[harmonic transition-state theory on rev-vdW-DF2] the reaction Ir(CH2CHCH2)3* + H* → Ir(CH2CHCH2)2* + CH3CHCH2* on Al/Ir-terminated IrAl(110) (remark: this method missed its lab check on barriers; only an estimate, as no saddle converged): log10 of the forward rate constant in s⁻¹ (200 °C, per site at unit coverages) = 3.9, log10 of the forward rate constant in s⁻¹ (300 °C, per site at unit coverages) = 5.5, log10 of the forward rate constant in s⁻¹ (400 °C, per site at unit coverages) = 6.6
[harmonic transition-state theory on rev-vdW-DF2] MoO* → Mo* + O* on Mo(111) (remark: this method missed its lab check on barriers): log10 of the forward rate constant in s⁻¹ (200 °C) = 3.4, log10 of the forward rate constant in s⁻¹ (300 °C) = 5.1, log10 of the forward rate constant in s⁻¹ (400 °C) = 6.3, log10 of the backward rate constant in s⁻¹ (300 °C, per site at unit coverages) = 6.8
[harmonic transition-state theory on r²SCAN+rVV10//rev-vdW-DF2] CH₃CH₂CH₂CH(ads) → CH₃CH₂CH₂C(ads) + H(ads) on the Ru(101̄1) surface (remark: the same calculation in rev-vdW-DF2 missed its lab check on barriers): log10 of the forward rate constant in s⁻¹ (200 °C) = 12.3, log10 of the forward rate constant in s⁻¹ (300 °C) = 12.5, log10 of the forward rate constant in s⁻¹ (400 °C) = 12.6, log10 of the backward rate constant in s⁻¹ (300 °C, per site at unit coverages) = 2.5
[harmonic transition-state theory on optB88-vdW//rev-vdW-DF2] the reaction Co(CH2CHCH2)* → Co(CH2CHCH)* + H* on Al/Co-terminated CoAl(110) (remark: the same calculation in rev-vdW-DF2 missed its lab check on barriers; the program warned about an electronic state): log10 of the forward rate constant in s⁻¹ (200 °C) = 7.8, log10 of the forward rate constant in s⁻¹ (300 °C) = 8.7, log10 of the forward rate constant in s⁻¹ (400 °C) = 9.2